DFT results

LiScO2 (I41/amd, tetragonal), ion: Li, by: vacancy, directions: 3; rev-vdW-DF2 (on a learned potential's structures, which DFT didn't relax again where its forces were small, with any size correction from that potential's own relaxations); migration barrier for Li by vacancies in all three directions 0.79 eV
Li5HO2 (Imm2), ion: Li, by: vacancy, directions: 3; r²SCAN (on a learned potential's structures, which DFT didn't relax again where its forces were small, with any size correction from that potential's own relaxations); migration barrier for Li by vacancies in all three directions 0.30 eV